## bare Rh(111), ordered monolayer of the thiol C11H24S (R-SH → RS* + ½ H2, R = undecyl)
BEEF-vdW on rev-vdW-DF2 geometries results
remark: not checked against measurements; a small difference, which magnifies errors
incremental reaction energy per added molecule (4.02 → 4.60 nm⁻², negative if exothermic): -1.7 eV
incremental reaction energy per added molecule (4.60 → 5.36 nm⁻², negative if exothermic): -2.5 eV

## the reaction SiH2I2* → SiH2I* + I* on Si-terminated Mo3Si(110) precovered with 5.9 I per nm², 1.35 nm² cell
optB88-vdW//rev-vdW-DF2 results
remark: not checked against measurements
ΔE_rxn (species adsorbed separately): 1.37 eV

## Ta2N [P-31m], interstitial C, most stable site, C taken from CH4 with release of H2
PBEsol on rescaled r²SCAN geometries results
remark: not checked against measurements; the lowest interstitial has a host atom off its site, which may take a high barrier to reach; in the undisturbed crystal it would dissolve less, bind to vacancies more strongly and perhaps move faster
solution energy without ZPE correction: 0.99 eV
zero-point-corrected dissolution energy (zero-point term from r²SCAN): 0.46 eV

## Pca2₁ ZrO2 with 12.5% Al on cation sites, compensated by vacancies on 3.12% of O sites, in-plane lattice fixed to the polar phase's (001) plane at +2% biaxial strain, most stable orientation of this phase, one Zr28Al4O62 special quasirandom structure
HSE06 on r²SCAN+rVV10 geometries results
remark: not checked against measurements; the best-oriented polar phase is strongly distorted
calculated E_gap (counting any defect levels): 5.4 eV